Computed values

- Fe2BaNaO6 [P4/mmm, #123], compare: mixture: RPBE against the same mixture RPBE formation energy with respect to the mixture of competing phases 156 meV per atom
- ScRbSiO4 [I-4, #82], compare: mixture: RPBE against the same mixture RPBE formation energy with respect to the mixture of competing phases -81 meV per atom